{"formula": "a-InGaO (In:Ga = 3:1)", "case": "Ga atom (bonded to 4 O; 2.58 Å from the defect) at an O vacancy (charge +2; the missing O was bonded to 2 In and 2 Ga; nearest metals In at 2.2 Å, Ga at 2.4 Å, In at 2.5 Å, Ga at 2.6 Å and Ga at 3.4 Å)", "xc": "LAK on r²SCAN geometries", "remark": "such values missed their lab check; a learned potential made the glass; includes a lasting rearrangement of the glass", "C_Q(⁷¹Ga) [MHz]": 22.4}
{"formula": "gaseous RhFCl2", "case": "name: dichlorofluororhodium", "xc": "PBE0-D3(BJ)//ωB97X-D3(BJ)", "remark": "not checked against measurements", "IP_vert [eV]": 10.44, "vertical first electron affinity [eV]": 3.41}
{"formula": "a-InGaO (In:Ga = 1:1)", "case": "H atom (neighbours Ga at 1.92 Å (which has 4 O); nearest O at 2.11 and 2.18 Å) with the most spin in its sphere at interstitial H (charge 0; as H on metal; nearest metals Ga at 1.9 Å, Ga at 2.5 Å, In at 2.7 Å, Ga at 2.7 Å and In at 2.7 Å)", "xc": "LAK on r²SCAN geometries", "remark": "a learned potential made the glass; this form is never the stable one in HSE06", "s-orbital spin population in the atom's PAW sphere [electrons]": 0.299}
{"formula": "B substituting for Si at the Σ3 (112)[1-10] symmetric tilt grain boundary in fluorite CoSi2", "case": "with 0.96 solute atoms per square nanometre", "xc": "r²SCAN + Landauer transport", "remark": "this method missed its lab check on pure metals' clean boundaries; may not be converged", "change in specific resistance relative to the clean grain boundary [fΩ m²]": 0.080, "areal resistance [fΩ m²]": 1.79, "average electron reflection coefficient [%]": 59.2, "Landauer conductance per unit area [×10¹⁵ S/m²]": 0.3307}
{"formula": "formation of MoO(OH)2I2 from MoO2I2 and H2O via gas-phase addition", "xc": "transition-state theory with Eckart tunneling on ωB97M-V//ωB97X-D3(BJ)", "remark": "not checked against measurements; may be far slower at low pressure", "log10(k∞/cm³ molecule⁻¹ s⁻¹) at 100 °C": -24.4, "log10(k∞/cm³ molecule⁻¹ s⁻¹) at 200 °C": -22.2, "log10(k∞/cm³ molecule⁻¹ s⁻¹) at 300 °C": -20.8, "log10(k∞/cm³ molecule⁻¹ s⁻¹) at 400 °C": -19.7}
{"formula": "h-BN", "sg": "P63/mmc", "case": "interstitial W", "xc": "r²SCAN+rVV10 with HSE06 band edges", "remark": "a lower state may be missing", "ZPL energy for electron capture by the +1 charge state [eV]": 2.80, "relaxation energy for electron capture in charge state +1 [eV]": 0.27, "avg. phonon energy (e⁻ capture at q = +1) [meV]": 132, "S (Huang–Rhys, lower bound) for e⁻ capture at q = +1": 2.0, "classical ΔEb for nonradiative electron capture at charge +1 [eV]": 6.01, "photoluminescence linewidth at room temperature for recombination of a conduction-band electron with the defect in charge state +1 [eV]": 0.44}
{"formula": "the gas-phase ion-pair formation e⁻ + PH2(OSiMe3) → PH2⁻ + OSiMe3⁺ (rearranged) + e⁻", "xc": "ωB97M-V//ωB97X-D3(BJ)", "remark": "not checked against measurements", "thermodynamic threshold energy at 0 K [eV]": 8.71}
{"formula": "GaF3(01-12) + 1 GaF3 unit", "case": "reaction Ga* + F* + Hhfac(g) → Ga(hfac)* + HF(g) at the added Ga atom (originally bonded to 6 F), in-plane supercell area: 2.01 nm2", "xc": "HSE06-D3(BJ)//r²SCAN+rVV10", "remark": "not checked against measurements", "reaction energy ΔE for taking up the ligand [eV]": -0.49}
{"formula": "sinoite (Si2N2O)", "case": "N-on-O antisite defect, charge +1, spin 1, about Cs symmetry, nucleus: N with 3 Si at 1.70 to 1.74 Å, 2.71 Å from the atom with the most spin, mean of 2 alike", "xc": "r²SCAN on HSE06 geometries", "remark": "HSE06, which gave the structure, may spread the hole too far; in a test radical the isotropic part was over 25% off the all-electron value", "a_iso(¹⁴N) [MHz]": 4.32, "axial part b of the ¹⁴N hyperfine interaction (A∥ = a_iso + 2b) [MHz]": 2.41}
{"formula": "the first transition state in the aqueous cleavage of the Si-O bond of Si(OH)3-OB(OH)3⁻ (a cluster model of borosilicate glass) by water (helped by H3PO4)", "case": "3 further explicit waters, etchant at 1 mol/L, associative path; at this point: Si-O forms and H transfer", "xc": "ωB97M-V/SMD//B3LYP-D4", "Si-O Wiberg bond order (bond to the leaving group)": 0.54, "partial charge on the central Si from IAO population analysis [e]": 1.90, "IAO charge q(O) of the leaving atom [e]": -0.75, "Wiberg index for the partially formed Si-O bond": 0.24}
{"formula": "a-InGaZnO (In:Ga:Zn = 3:2:1)", "case": "O atom (bonded to 2 In and 1 Ga; 2.83 Å from the defect) at an O vacancy holding one H (charge +1; as H on metal; the missing O was bonded to 3 In and 1 Ga; nearest metals In at 1.9 Å, In at 2.2 Å, In at 2.6 Å, Ga at 2.7 Å and In at 3.8 Å)", "xc": "r2SCAN", "remark": "such values missed their lab check; a learned potential made the glass", "oxygen-17 quadrupolar coupling C_Q [MHz]": 5.32, "EFG asymmetry parameter η": 0.12}
{"formula": "a-InGaO (In:Ga = 2:1)", "case": "H atom (neighbours Ga at 1.54 Å (which has 3 O); nearest O at 2.46 and 2.53 Å) at interstitial H (charge -1; as H on metal; nearest metals Ga at 1.5 Å, Ga at 2.6 Å, Ga at 2.9 Å, In at 2.9 Å and In at 3.3 Å)", "xc": "LAK on r²SCAN geometries", "remark": "such values missed their lab check, which had only other elements; a learned potential made the glass; usually not the lowest form at this charge; includes a lasting rearrangement of the glass", "²H NMR quadrupolar coupling parameter C_Q [MHz]": 0.083, "EFG asymmetry parameter η": 0.04}
{"formula": "a-Al2O3-coated a-InGaZn4O7", "case": "Ga atom (bonded to 5 O at 1.84 to 2.01 Å; 4.6 Å into the amorphous InGaZn4O7 from the interface) in a stack", "xc": "HSE06 ΔSCF", "remark": "atoms' shifts narrowly missed their lab check; one small model of the interface", "Ga 2p XPS peak shift towards higher binding energy from the average position inside the amorphous InGaZn4O7 [eV]": -0.11}
{"formula": "amorphous In-Ga-Zn oxide (In:Ga:Zn = 1:1:4)", "case": "Zn atom (bonded to 4 O; 3.26 Å from the defect) at an O vacancy (charge +2; the missing O was bonded to 1 In, 1 Ga and 1 Zn; nearest metals Ga at 1.9 Å, In at 2.1 Å, Zn at 2.3 Å, Zn at 3.2 Å and Zn at 3.3 Å)", "xc": "LAK on r²SCAN geometries", "remark": "such values missed their lab check; a learned potential made the glass; includes a lasting rearrangement of the glass; the sign means little, as η is near 1", "nuclear quadrupole coupling constant C_Q of ⁶⁷Zn [MHz]": 11.2}
{"formula": "a-InGaZnO (In:Ga:Zn = 4:1:1)", "case": "O atom (bonded to 3 In and 1 Zn at 2.02 to 2.25 Å), pristine, quenched model 4", "xc": "HSE06 on r²SCAN geometries", "remark": "such values missed their lab check; a learned potential made the glass", "oxygen-17 quadrupolar coupling C_Q [MHz]": 1.55}
{"formula": "HfCl4/Ge(100)-(2×1)-H (one H bonded to each dimer atom)", "case": "adsorbed as the whole molecule, 0.78 per square nanometre", "xc": "ωB97M-V//r²SCAN+rVV10", "remark": "not checked against measurements", "binding energy to the surface (negative if bound) [eV]": -0.68}